With r2SCAN, we obtain for w-AlN:Sc with Sc at 41.7% of cation sites ((0001) epitaxial film, +1% biaxial strain, alloy modeled by one Al28Sc20N48 SQS) (remark: not checked against measurements) a √(C_33^D/ρ) of 8.17 km s⁻¹.
With r2SCAN, we obtain for zinc- and titanium-codoped wurtzite GaN, with 16.7% and 16.7% of cation sites occupied, respectively ((0001) epitaxial film, 0% biaxial strain, alloy modeled by one Ga32Zn8Ti8N48 SQS) (remark: not checked against measurements) a √(C_33^D/ρ) of 7.57 km s⁻¹.